Simulation summary

We ran LAK on K₂Na₂Cd₄BiAs₃ (space group #107) (remark: doubtful: it includes the strain energy of another functional's geometry) and found that its energy of mixing from KNaCd2Bi2 and KNaCd2As2 in the P4mm structure is 22.14 meV/atom.
When KNaCd2BiAs (space group Imm2) is calculated with HISS+SOC, the energy of mixing from KNaCd2Bi2 and KNaCd2As2 in the P4mm structure is 17.97 meV/atom.